First-principles data

At the PBE0@PBE level, the (11-20) surface of YAlO3 (R-3c) (10.6 Å film) shows an electron affinity of 1.75 eV. According to PBEsol, the (0 1 0) surface plane of orthorhombic Li₄AlTaO₆ (#38) (15.5 Å thick film) has an electron affinity of 1.93 eV.